* gaseous Ge(OH)(iPr-amd), name: (N,N'-diisopropylacetamidinato)(hydroxo)germanium: ωB97M-V//ωB97X-D3(BJ) (remark: the ion is at best metastable) Ge-centred 4p character of the orbital holding the additional electron in the structurally rearranged anion 84 %, O-centred 2p character of the orbital holding the additional electron in the structurally rearranged anion 6 %, r_rms of the excess-electron orbital (rearranged anion) 2.1 angstrom